Simulation summary

When H$_2$O adsorbed on α-cristobalite SiO$_2$(101) with 4.9 Si-CH$_3$ per nm² (associative (non-dissociative) adsorption at 0.61 nm⁻²) is calculated with r²SCAN+rVV10 (remark: not checked against measurements), the adsorption energy (negative if bound) is -0.40 eV.